First-principles data

formula; symmetry; case; functional; remark; energy of substitution [eV]
Ba2MgAu4Ge3; C222; In substituting for Ge (5-fold site), 1 in 9; r²SCAN; -; -0.22
Ge₂Hf₃; P4/mbm; magnesium substitutional on germanium, sublattice concentration 1/12; optB88-vdW; doubtful: it includes the strain energy of another functional's geometry; 2.51
CrMo₃Nb₄; P4/mmm; zirconium substitutional on niobium (8-fold site), sublattice concentration 1/16; SG4; doubtful: it includes the strain energy of another functional's geometry; 0.50
CGe₃Si; Cm; phosphorus substitutional on carbon (next to 3 Ge and 1 Si), sublattice concentration 1/6; r²SCAN; -; -1.24
ordered Zr₀.₅Ti₁.₅Mn; P4/mmm; iron substitutional on manganese, sublattice concentration 1/8; GGA-PBEsol; -; -0.38
ordered In₀.₅Ga₀.₅Se; R3m; cadmium substitutional on gallium (site 1 of 2), sublattice concentration 1/8; rev-vdW-DF2; -; 0.76
ordered Mg₀.₅Cd₀.₅GeP₂; I-4; zinc substitutional on cadmium, sublattice concentration 1/5; MACE-MPA-0 (machine-learned potential); -; -0.28
Hf₆InN; R-3; phosphorus substitutional on nitrogen, sublattice concentration 1/4; HSE; -; 2.11
Nb₅Te₄; I4/m; tantalum substitutional on niobium (12-fold site), sublattice concentration 1/15; HSE; doubtful: it includes the strain energy of another functional's geometry; 0.22
In4Ga4P3As5; Pm; C substituting for As (site 3 of 5), 1 in 10; GGA-PBEsol; doubtful; 2.60
Te₂Zr₃; I4/mmm; bromine substitutional on tellurium, sublattice concentration 1/10; PET-OMat-S (machine-learned potential); doubtful: it includes the strain energy of another functional's geometry; 0.04
T′-phase lanthanum cuprate; -; rhenium substitutional on copper, sublattice concentration 1/5; SevenNet-0 (machine-learned potential); -; -0.59
HInK; R-3m; strontium substitutional on potassium, sublattice concentration 1/8; r²SCAN; doubtful; 0.08
C₃Cr₂N₅Ti₆; P1; phosphorus substitutional on nitrogen (site 4 of 5), sublattice concentration 1/10; PET-OMat-S (machine-learned potential); -; 3.37
AlCoMn₂; F-43m; germanium substitutional on manganese (next to 4 Co and 4 Mn), sublattice concentration 1/16; PET-OMat-S (machine-learned potential); -; 0.26
AlCoHfRu; F-43m; tin substitutional on aluminum, sublattice concentration 1/8; r²SCAN; -; 1.21
ordered Ga₀.₂₅Al₀.₇₅P₀.₂₅As₀.₇₅; Pmm2; mercury substitutional on gallium, sublattice concentration 1/4; r²SCAN+D3(BJ)-ATM; doubtful; 1.97
BaAlBO3F2; P-62c; As substituting for O, 1 in 18; r²SCAN; -; 8.51
Zn2Sn2PAs3; C2; Si substituting for P, 1 in 4; SCAN+rVV10; doubtful: it includes the strain energy of another functional's geometry; 1.38
tantalum diboride (TaB₂); P-3m1; zinc substitutional on tantalum, sublattice concentration 1/18; r²SCAN+rVV10; -; 2.71
ZrTi2N3; P-3m1; P substituting for N (site 4 of 4), 1 in 24; r²SCAN+D3(BJ); doubtful: it includes the strain energy of another functional's geometry; 4.43
Ga₃In₄Sb₇; Cm; zinc substitutional on indium (site 1 of 4), sublattice concentration 1/12; HSE; -; 0.42
N₇Sc₆Y; Immm; sulfur substitutional on nitrogen (site 4 of 4), sublattice concentration 1/14; DFT-LDA; doubtful: it includes the strain energy of another functional's geometry; 0.80
CaO₄Ti₂; Cmcm; hafnium substitutional on calcium, sublattice concentration 1/6; HSE; -; 1.91